hexagonal Re [P63/mmc], migration of the rhenium vacancy, self-diffusion / PBEsol on r2SCAN geometries / intrinsic diffusion activation energy (equilibrium vacancies): 5.26 eV
cubic NbC [Fm-3m], interstitial hydrogen (H_i) diffusion, no tunneling / r2SCAN + harmonic transition-state theory (remark: not checked against measurements; the barrier differs much at the rougher settings that chose the path; most of the impurity would be trapped at vacancies, so a measured diffusivity would be lower) / diffusivity of deuterium relative to protium at 100 °C: 0.29 / diffusivity of deuterium relative to protium at 400 °C: 0.49 / diffusivity of deuterium relative to protium at 800 °C: 0.60
bare β-Si3N4(0001), N atom (in C9H24HfN3; bonded to 2 C and Hf) of the adsorbed product of the step Hf(NEtMe)4 → Hf(NEtMe)3* + NEtMe*, coverage 0.67 per nm² / r2SCAN+rVV10 (remark: the surface is metastable, as it has a lower form; the product may have lower forms) / interatomic distance between bonded N and C atoms: 1.45 angstrom / interatomic distance between bonded N and Hf atoms: 2.02 angstrom / height above the topmost non-hydrogen atom of the adsorbate-free surface: 3.2 angstrom
5-layer stack of WS2 in AbA BcB CaC BcB CbC stacking, sites lettered from the bottom, anions in capitals / optB86b-vdW (remark: not checked against measurements) / calculated band-gap energy: 1.10 eV
N-for-O substitution in amorphous In-Zn oxide with 1 In to every 1 Zn, at an O site originally bonded to Zn at 1.97 Å, In at 2.17 Å, In at 2.17 Å, In at 2.22 Å / DFT (r2SCAN) (remark: a learned potential made the glass; not checked against measurements, and a related check on crystals missed; one site in one model; in a larger cell the conduction band may take its electrons) / (1-/1+) thermodynamic transition level above the valence band edge: 0.42 eV
O vacancy near the interface of Hf0.5Zr0.5O2/SiO2 on Si(001), 2.3 Å into the amorphous SiO2 from interface 3, the second interface of SiO2 with Hf0.5Zr0.5O2, at a site bonded to 2 Si / DFT (r2SCAN) (remark: one site in one model; one charge is only metastable; not converged with the cell's size; the same calculation in HSE06 missed its lab check) / defect level (+1/0) above EV of silicon: -1.25 eV
gaseous MoO(NH2)2, name: diamidooxomolybdenum / ωB97X-D3(BJ) (remark: a ground state's spin is unsure) / Hirshfeld charge on Mo: 0.56 e / Hirshfeld charge on O: -0.36 e / sum of Hirshfeld atomic charges within each amido ligand: -0.10 e
hydroxylated monoclinic HfO2(-111), with 2.3 terminal OH and 2.3 bridging OH per nm², C atom (bonded to 3 H and S) of intact adsorbed MeSO3H, coverage 0.76 per nm² / PBEsol ΔSCF on r2SCAN+rVV10 geometries (remark: not checked against measurements; at best metastable, as a reacted form is lower) / EB(C 1s) − EB(C 1s, C bonded to 3 H and S in gas-phase MeSO3H): 0.02 eV
elementary step CF2C(O)CC(CF3)O* + * → CC(CF3)O* + CF2CO* on Rh(211) / harmonic transition-state theory on r2SCAN+rVV10//rev-vdW-DF2 (remark: the same calculation in rev-vdW-DF2 missed its lab check on barriers; the slab's lower magnetic state isn't used) / log10(k1/s⁻¹), forward step, T = 200 °C: 3.3 / log10(k1/s⁻¹), forward step, T = 300 °C: 5.0 / log10(k1/s⁻¹), forward step, T = 400 °C: 6.2 / log10 kb (s⁻¹ per site, unit coverages) at 300 °C: -3.6
AlN, gold substitutional on aluminum, charge +1, 3 unpaired electrons / r2SCAN + T-matrix (remark: not checked against measurements; the defect's scattering is probably a little low; a weak resonance can come from the cell's size; leaves out scattering by the defect's spin or reorientation) / phonon-scattering resonance frequency f_res: 2.3 THz
the reaction COOH* → CO2* + H* on Ru/Si-terminated CsCl-type RuSi(110) / RPBE//rev-vdW-DF2 (remark: not checked against measurements) / energy of reaction with all species adsorbed separately: -0.26 eV
bare Al(111) surface, F atom (bonded to Al of the surface) of reacted CF2 (split into CF (on Al) and F (on Al)), coverage 0.91 per nm² / r2SCAN ΔSCF on r2SCAN+rVV10 geometries (remark: its lab check passed, but had no case like this; other products may be lower) / Fermi-referenced F 1s XPS binding energy calibrated to a single measured peak: 683.79 eV
rutile SnO2 [P42/mnm], tantalum substitutional on tin, in the growth that favours it most, with chemical potentials relative to the elements of -3.92 eV for Ta and 0 eV for Sn / r2SCAN with HSE06 band edges (remark: not checked against measurements) / formation energy (charge +1, Fermi level at VBM): -2.78 eV / energy of defect formation with the Fermi level at the gap centre: -1.36 eV
Ru(0001) with 4.0 Cl per nm² on its terrace, etch step *RuCl + *Cl → RuCl2(g) (the Ru is an adatom, and takes Cl from the terrace), 1.01 nm² cell / r2SCAN+rVV10 (remark: not checked against measurements; the product is barely a minimum) / ΔEr for forming the adsorbed products, before they desorb: 0.50 eV
solid Cu [Fm-3m], etch reaction Cu(s) + HCl(g) + pyridine(g) → CuCl(py)(g) + 0.5 H2(g) (py = pyridine) / r2SCAN+rVV10 / overall reaction energy per removed atom: 0.18 eV
aqueous half-reaction [Co(C2H3O2)(H2O)5]²⁺ + e⁻ ⇌ [Co(C2H3O2)(H2O)5]⁺, ligand, in any protonation state: acetate / ωB97M-V/SMD//B3LYP-D4 with 12 explicit outer waters (remark: the method's mean absolute error on like measurements is 0.19 V) / E⁰ vs. standard hydrogen electrode: 1.72 V